Simulation summary

RPBE+U run on La2FeAlO6 in P4/mmm, at 3 GPa finished: average DOS within approximately ±0.2 eV of the Fermi level = 0.026 states/eV per atom, spin polarization near the Fermi level = -2.79 %, largest local magnetic moment (spin contribution) = 4.341 μ_B
LDA run on F2NNa5 in P4/mmm, under 12 GPa (remark: doubtful) finished: average DOS within approximately ±0.2 eV of the Fermi level = 0.051 states/eV per atom
PBEsol run on BaNbO6SrTi in P4mm finished: average DOS within approximately ±0.2 eV of the Fermi level = 0.196 states/eV per atom
PBE+D3(BJ) run on SbNbTe4 in P-6m2 finished: average DOS within approximately ±0.2 eV of the Fermi level = 0.752 states/eV per atom
rSCAN run on AuCuSn8 in C222 finished: average DOS within approximately ±0.2 eV of the Fermi level = 0.416 states/eV per atom
PBEsol run on GaMn2P3 in P-6m2, under 9 GPa finished: average DOS within approximately ±0.2 eV of the Fermi level = 0.761 states/eV per atom, spin polarization near the Fermi level = -19.22 %, largest local magnetic moment (spin contribution) = 0.212 μ_B
PBE run on BiPd in P63/mmc finished: average DOS within approximately ±0.2 eV of the Fermi level = 0.490 states/eV per atom
PBEsol run on NiAs-type nickel(II) telluride in P63/mmc finished: average DOS within approximately ±0.2 eV of the Fermi level = 0.592 states/eV per atom, mean carrier speed at the Fermi energy = 4.950 10⁵ m/s, direction-averaged ωp = 6.008 eV, basal-plane Drude plasma energy ħω_p = 5.630 eV, Drude plasma energy ħω_p along the c axis = 6.700 eV, direction-averaged ρλ = 8.056 10⁻¹⁶ Ω m²